Calculated properties

LaIr2SnSb (space group P4/nmm), (100) surface, 4.4 Å film / rev-vdW-DF2 (remark: doubtful) / density of electronic states g(E) within roughly 0.2 eV on either side of the Fermi level 0.476 states/eV per atom
TiAu2 (space group I4/mmm) / HISS / magnetic moment per atom 0.34 μB per atom
tetragonal Al2 Fe1 Hf2 Ir2 Mn1 (space group #115) / PBEsol+DMFT / maximum long-time d-shell magnetic moment in the paramagnetic phase 1.333 Bohr magnetons / max. instantaneous d moment 2.178 Bohr magnetons
tetragonal P1 S1 U1 (space group #129), Cl atom occupying a S lattice site, 1-in-8 replacement / hybrid DFT (HSE06) / net μ_spin per cell 19.41 Bohr magnetons / maximum site-projected spin moment 2.497 Bohr magnetons
orthorhombic CuGeO₃ / DFT-LDA (remark: not the ground state; doubtful: the moment doesn't fit the electron count, so bands are partly filled on this k-mesh) / maximum site-projected spin moment 0.165 Bohr magnetons
Ca2Pd3Si (space group R-3m), As substituting for Si, 1 in 4 / DFT (PBEsol) / substitution energy 0.04 eV
Bi1 F6 Fr2, slab cut parallel to the (10-11) plane, thickness: approx. 8 Å, indexing: ordered cell, substitution: Cl for outermost F / DFT (r2SCAN) / density of electronic states g(E) within roughly 0.2 eV on either side of the Fermi level 0.244 states/eV per atom
hexagonal Mo1 Se1 Te1 (space group #186) / DD-RSH-CAM / computed largest energy gap near the Fermi level 1.105 eV / computed electronic gap between occupied and empty levels 1.105 eV